DFT results

SevenNet-0 (machine-learned potential) predicts that NiIrGeSi (Pmm2) (remark: doubtful: the cell and its end members may not have kept one structure) has an energy of mixing from Ni2GeSi and Ir2GeSi in the Pmm2 structure of -40.69 meV/atom.